Computed values

Formula  Space group  Case  Functional  Remark  Result
alpha-quartz silicon(IV) oxide  P3221, #154  lead substitutional on silicon, charge +1, spin 1/2, about C1 symmetry, nucleus: O with 1 Si at 1.70 Å and 1 Pb at 2.21 Å, with the most spin  HSE06  HSE06, which gave the structure, may spread the hole too far  p contribution to the site's PAW-sphere spin magnetisation 0.674 electrons
a-InGaZnO4 at a low density of 5.24 g/cm³  -  In atom (bonded to 6 O; to 5 O without the defect; 3.79 Å from the defect) at an O vacancy holding two H (charge 0; as two H on metals; the missing O was bonded to 2 Ga and 1 Zn; nearest metals Ga at 1.9 Å, Zn at 2.1 Å, Ga at 2.2 Å, In at 3.4 Å and Ga at 3.7 Å)  r²SCAN  such values missed their lab check, which had only other elements; a learned potential made the glass  ¹¹⁵In quadrupolar coupling constant C_Q 220 MHz; electric field gradient asymmetry parameter 0.88
amorphous In-Ga-Zn-O (In:Ga:Zn = 4:1:1)  -  metal with a share of the trapped electrons at an O vacancy holding one H (charge -1; with two electrons trapped on metals)  LAK on r2SCAN geometries  such values missed their lab check, which had only other elements; a learned potential made the glass; most sites may ionize in a larger cell; some sites aren't minima in HSE06; some sites include a lasting rearrangement of the glass; most sites are probably less stable than at charge +1  ¹¹⁵In C_Q magnitude (mean of the 3 sites with 5 O neighbors) 198 MHz
IrAl  Pm-3m, #221  free-standing (111) slab, 3.03 nm thick,, conduction along [10-1] at 300 K, 35 layers of atoms, each face ending in aluminum  PBEsol + non-self-consistent spin-orbit coupling on rescaled r2SCAN geometries  not checked against measurements  G_ball/W 11.6 G₀/nm; ballistic Landauer conductance per cross-sectional area G/A 0.297 ×10¹⁵ S/m²; ratio of ballistic conductance per cross-sectional area to that of the bulk 0.968; relative conductivity σ/σ_bulk (constant-τ approximation, same τ for both) 0.782
gaseous [ZnCl(NMe2)]2  -  -  PBE0-D3(BJ)  -  coordination bond length Zn-Cl, central atom to ligand 2.120 Å; coordination bond length Zn-N, central atom to ligand 2.005 Å; IAO atomic charge at the Zn centre 1.36 e; net Bader charge on the Zn center 1.12 e; spacing between the two central atoms 2.783 Å
AlMe2Cl adsorbed on 4H-SiC(0001), with one OH on each top Si atom  -  associative (non-dissociative) adsorption at 1.02 nm⁻²  r2SCAN+rVV10  an idealized termination  shortest Al(adsorbate)-O(surface) bond length 2.00 Å; shortest H···Cl hydrogen-bond distance (surface O-H donor) 2.05 Å; largest change in Al–Cl bond distance upon adsorption 0.084 Å; largest change in Al–C bond distance upon adsorption 0.020 Å
hydrogenated amorphous silicon carbonitride (SiCN:H) with 39% H (modelled as Si36N22C28H54)  -  reaction Si-C + HF → Si-F + H-C of one molecule with one Si-C bond, at one 1.89 Å bond picked as typical, with the attacked Si bonded to 3 N and 1 C, and the leaving C to 2 H and 2 Si at angles of 107°, 110° and 115° to the bond  r2SCAN on r2SCAN+rVV10 geometries  barely checked against measurements; the glass is a bond-switching model; probably about 0.2 eV too low, to judge by coupled cluster on molecules  saddle-point energy (isolated molecule + pristine glass taken as zero) 1.85 eV; barrier to reaction from the molecule's energetically most favourable state beside the bond 2.11 eV
Y2ReC2  Pnma, #62  geometry optimized at the r²SCAN level, axis convention b < a < c  HSE06  -  (ρ₀λ)_a, constant mean free path 19.8 ×10⁻¹⁶ Ω m²; ρ₀λ product along b (constant mean free path approximation) 26.4 ×10⁻¹⁶ Ω m²; ρ₀λ product along c (constant mean free path approximation) 43.3 ×10⁻¹⁶ Ω m²; resistivity times electron mean free path (same λ for all states, from the directional mean of the conductivity) 26.9 ×10⁻¹⁶ Ω m²
the reactant complex of the gas-phase protolysis BCl3 + CH3CH(CH3)OH → BCl2OCH(CH3)2 + HCl  -  singlet  ωB97M-V//ωB97X-D3(BJ)  not checked against measurements  H − H(separated reactants) at 298 K -60.9 kJ mol⁻¹
gaseous ZrHF  -  name: fluorohydridozirconium  ωB97X-D3(BJ)  -  distance between Zr and H 1.874 Å; distance between Zr and F 1.904 Å; θ_F-Zr-H 121 deg
C2H2/cubic TaN(100) adsorption system (bare surface, distorted)  -  associative (non-dissociative) adsorption at 0.65 nm⁻²  rev-vdW-DF2  the same calculation in r2SCAN+rVV10 missed its lab check; the thin slab distorts; the surface is metastable, as it has a lower form; a bond of the surface opens  E_slab+ads − E_slab − E_ads,free -2.11 eV
cristobalite-like germanium(IV) selenide  I-42d, #122  indium substitutional on germanium  HSE06  a lower state may be missing; a charge may not be stable; not checked against measurements  ZPL of the conduction-band-to-defect transition (initial charge state 0) 2.17 eV; structural relaxation energy after a defect of charge 0 captures an electron 0.27 eV; mean phonon energy ħω for electron capture at q = 0 22 meV; lower bound on the electron–phonon coupling strength (Huang–Rhys S) for electron capture at defect charge 0 12.1; classical NMP barrier (e⁻ capture, initial charge state 0) 3.38 eV; peak emission energy Eem for electron capture at charge 0 (if radiative) 1.90 eV
LaSi2 (lanthanum disilicide)  I41/amd, #141  0.2 at.% Si-rich  RPBE + dilute-defect thermodynamics  the same calculation in r2SCAN missed its lab check on diffusion in compounds; a lower path may exist  in-plane (⟂ c) effective diffusion activation energy at 300 °C, La vacancy mechanism, including formation and migration terms 3.02 eV; effective Ea of diffusion by the divacancy mechanism at 300 °C, basal plane, sum of formation and migration energies 2.78 eV; effective activation energy of diffusion perpendicular to the c axis at 300 °C, La interstitial mechanism, formation and migration included 8.34 eV; effective activation energy of diffusion perpendicular to the c axis at 300 °C, Si interstitial mechanism, formation and migration included 2.55 eV
Cu atom inserted into amorphous SrTiO3  -  +1 charge state, average over supercells  RPA on r2SCAN's orbitals  not checked against measurements; a learned potential made the glass; from 1 of 2 cells  migration-barrier difference from r2SCAN for moving 10 Å out of the lowest-energy site -0.11 eV
amorphous Al2O3 with 7.2 OH per nm²  -  reaction O-H* + Hf(OiPr)4 → O-Hf(OiPr)3* + iPrOH (Hf(OiPr)4 = tetraisopropoxohafnium), 2.22 nm² cell  HSE06-D3(BJ)//r2SCAN+rVV10  not checked against measurements; one patch of a glass that a learned potential made; the slab has a lower form  ΔE_rxn (separated reactants → adsorbed products) -2.91 eV; overall reaction energy, separated reactants to separated products -2.20 eV; desorption energy E_des of the gas-phase product 0.71 eV
oxygen vacancy in amorphous mixed In–Zn oxide, metal ratio In:Zn = 1:1  -  model 3 (162 atoms/cell), Fermi level at EC, reservoir ½O2  r²SCAN  a learned potential made the glass; not checked against measurements  formation energy at the most stable site in charge state +2 1.28 eV
rocksalt-TiN(001)/fcc-Al(111) interface  -  stacking listed from the bottom, 10:12 coincidence supercell, up to 3% strain, close-packed rows aligned  RPBE  the same calculation in r2SCAN missed its lab check; an idealized interface  adhesion work Wa of Al on underlying TiN 0.59 J m-2
gaseous ZnCl(hmds)  -  name: (bis(trimethylsilyl)amido)chlorozinc  ωB97X-D3(BJ)  -  distance between Zn and Cl 2.095 Å; distance between Zn and N 1.813 Å; θ_Cl-Zn-N 180 deg
In2O3 with an amorphous structure  -  O atom (bonded to 4 In; 3.44 Å from the defect) at an O vacancy (charge 0; the missing O was bonded to 4 In; nearest metals In at 1.6 Å, In at 1.8 Å, In at 2.2 Å, In at 2.5 Å and In at 3.6 Å)  r²SCAN  such values missed their lab check; a learned potential made the glass  ¹⁷O quadrupole coupling C_Q (eQV_zz/h) -1.96 MHz; electric field gradient asymmetry parameter 0.74
2H-WSe2 (P63/mmc) with a substitutional N_Se density of 5.0×10²⁰ cm⁻³ (1.56% of the Se sublattice)  -  periodically doped bulk layered solid, neutral dopants, cell held at the pristine r2SCAN+rVV10 size and shape, no spin-orbit interaction  LAK on r2SCAN+rVV10 geometries  not checked against measurements; its carriers are neither clearly free nor bound  mag. moment/dopant 0.88 μ_B; local magnetization on N 0.14 μ_B; magnetic moment on the atoms neighboring N 0.05 μ_B
gas-phase dissociative ionization e⁻ + HfPhCl3 → HfCl3 + Ph⁺ + 2 e⁻  -  -  PBE0-D3(BJ)//ωB97X-D3(BJ)  not checked against measurements  thermochemical reaction threshold ΔE(0 K) 12.00 eV
breakdown of Ru(PF2)(PF3) already adsorbed on ruthenium (0001) into Ru(PF3)* and PF2*  -  -  RPBE//rev-vdW-DF2  this method puts whole depositions too far uphill; a bond is so stretched that an adsorbate may be little more than its pieces; a ligand is bound by another atom than usual  ΔEr (each adsorbed species calculated separately) -0.02 eV
otherwise H-terminated Si(001)-(2×1)  -  reaction CH2CH(CH3)2* → H* + CH2C(CH3)2(g) (β-hydride elimination; the group's β H atom goes to the Si atom that bore the alkyl) at the two atoms of one dimer (Si-CH2CH(CH3)2 and Si-H), simulation box cross-sectional area: 2.36 nm2  r2SCAN+rVV10  its k-points omit Γ, so the gap may be too wide  energy of the slab's highest occupied state with respect to vacuum prior to reaction -5.26 eV; energy of the slab's lowest unoccupied state relative to the vacuum level before reaction -3.29 eV; E_HOMO − E_vac of the slab after the reaction step with any gaseous product removed -5.38 eV
β-Si3N4 (0001) surface with NH2 and NH densities of 6.0 and 6.0 nm⁻², respectively  -  reaction N-H* + Hf(MeCp)2Me(OMe) → N-Hf(MeCp)2(OMe)* + CH4 (first ligand exchange), slab model with a 1.50 nm² lateral cell  transition-state theory on HSE06-D3(BJ)//r2SCAN+rVV10  r2SCAN+rVV10 missed its lab check on barriers  log10 k (s⁻¹) for barrier crossing from the adsorbed state, 100 °C -6.9; log10 k (s⁻¹) for barrier crossing from the adsorbed state, 200 °C -2.8; log10 k (s⁻¹) for barrier crossing from the adsorbed state, 300 °C -0.1; log10 k (s⁻¹) for barrier crossing from the adsorbed state, 400 °C 1.7
reaction H2* + Cl* → HCl* + H* on Al-terminated θ-CuAl2(001) precovered with 9.6 Cl per nm²  -  slab area 1.46 × 10⁻¹⁴ cm² per cell  rev-vdW-DF2  the layer has a lower arrangement that the search missed; the barrier may be too high, as the path starts above the reactants' lowest state; the surface itself rearranges; may include a further rebuilding of the surface  hydrogen–hydrogen distance in the transition structure (bond being broken) 1.02 Å; H–Cl distance in the transition state, forming bond 1.55 Å; imaginary frequency of the transition state (magnitude, rigid slab) 110 1/cm; q_ads(TS), net Bader charge -0.90 e; zero-point energy correction to the forward activation energy 0.02 eV
hydrogenated amorphous silicon, with 10% H (modelled as H12Si108)  -  reaction Si-H + H2 → Si-H + H2 of one molecule with one Si-H bond, at one 1.5 Å bond picked for a low product, with the attacked Si bonded to 1 H and 3 Si, and the leaving H to 1 Si  r2SCAN on r2SCAN+rVV10 geometries  barely checked against measurements; a learned potential made the glass; other bonds change too; probably about 0.2 eV too low, to judge by coupled cluster on molecules  barrier to reaction from the molecule's energetically most favourable state beside the bond 2.56 eV
amorphous InZnO_x (In/Zn = 1/2)  -  O atom (bonded to 4 Zn at 1.92 to 2.03 Å), undefected host, quenched structure no. 1  r²SCAN  such values missed their lab check; a learned potential made the glass  ¹⁷O quadrupole coupling C_Q (eQV_zz/h) -1.09 MHz; electric field gradient asymmetry parameter 0.14
gaseous GaMe2(nBu)  -  name: butyldimethylgallium  ωB97M-V//ωB97X-D3(BJ)  -  C 2p character of the orbital vacated on vertical ionization 71 %; H 1s character of the orbital vacated on vertical ionization 12 %; Ga 4p character of the orbital vacated on vertical ionization 10 %; rms radius of the hole orbital for vertical ionization 2.0 Å
reaction of the SiGe model cluster Si(GeH3)(OH)2-GeH3 with OH⁻ and N(CH3)4⁺ in water that breaks the Si–Ge bond  -  associative reaction path, 1 M etchant as a preformed complex, 3 added explicit waters  LC-ωPBE-D3(BJ)/SMD//B3LYP-D4  this method missed its lab check  Gibbs free energy of association of the separated reactants into the reactant complex at 25 °C -17.1 kJ mol⁻¹; ΔG of TS1 for Si-O bond formation at 25 °C with respect to the separate reactants 37.4 kJ mol⁻¹; relative free energy ΔG of the adduct IM1 at 25 °C (separated reactants taken as zero) -0.2 kJ mol⁻¹; ΔG‡(TS2) with respect to the separated reactants for Si–Ge bond scission at 25 °C 9.8 kJ mol⁻¹; free energy of intermediate 2, with the bond cleaved and a new group on the centre, relative to the isolated reactants at 25 °C -30.3 kJ mol⁻¹; Gibbs free energy of TS3 (H transfer) relative to the separated reactants at 25 °C -24.3 kJ mol⁻¹
clean MgO(100)  -  B atom (bonded to 3 Cl, and to O of the surface) of intact adsorbed BCl3, adsorbed at a surface density of 0.71 × 10¹⁴ per cm²  PBEsol ΔSCF on r2SCAN+rVV10 geometries  its lab check passed, but had no case like this; a bond of the surface opens  binding energy Eb of the boron 1s level with respect to the vacuum level of the surface without adsorbates (calibrated to one measured line) 197.43 eV
polar Pca2₁ Hf0.5Zr0.5O2 with cation-site fractions of 6.25% In and 6.25% Ta  -  fully relaxed (zero stress), one Hf14Zr14In2Ta2O64 SQS realization, single ferroelectric domain, Voigt axes 1 ∥ long lattice vector and 3 ∥ P counted from fluorite  r²SCAN  not checked against measurements  C44 89 GPa; C55 83 GPa; C66 124 GPa
pristine monoclinic ZrO2(-111)  -  Cl atom (bonded to Si, and to Zr of the surface) of intact adsorbed SiMe3Cl, adsorbed at a surface density of 0.75 × 10¹⁴ per cm²  r2SCAN ΔSCF on r2SCAN+rVV10 geometries  its lab check passed, but had no case like this; at best metastable, as a reacted form is lower  binding energy Eb of the chlorine 2p3/2 level with respect to the vacuum level of the surface without adsorbates (calibrated to one measured line) 205.31 eV